Calculated properties

Within DFT-HSE06, Cs4MnFe3O8 (P1, triclinic) is found to have a calculated energy band gap of 2.85 eV.

Within r²SCAN+U, Co2MnSiO6 (P-1, triclinic) is found to have a volume per atom of 10.2 Å³ per atom.

Ba3RhSe5 (P4/mbm, tetragonal) was studied in DFT-r2SCAN, where its ρ equals 5.60 g/cm^3, its energy above the lowest-energy combination of other phases equals 153 meV per atom, its cohesive energy Ec equals 4.30 eV/atom and its electronic DOS g(EF) equals 0.19 per eV per atom.

Fe3GaO6 (C2/c, monoclinic) was studied in DFT-HSE06, where its ΔHf equals -1.76 eV/atom.

Within DFT-r2SCAN, Co3Pd5 (P4/nmm) is found to have a maximum atomic magnetic moment μ_max of 2.25 Bohr magnetons, a spontaneous magnetization of 0.83 T, an absolute value of the spin polarization at EF of 65 % and an energy gain of the FM state over the most stable alternative spin configuration of 11 meV per magnetic atom.

Within r²SCAN+rVV10, Y2Mg3P4 (R-3m, rhombohedral) is found to have a calculated smallest direct band-gap energy Eg,dir of 1.64 eV.

Ni2O(SO4)2·9H2O (P1, triclinic) was studied in r²SCAN+rVV10, where its volume per atom equals 8.3 Å³ per atom.

Within DFT-r2SCAN, ScB (Pmmm, orthorhombic) is found to have a ΔHf of -0.59 eV/atom.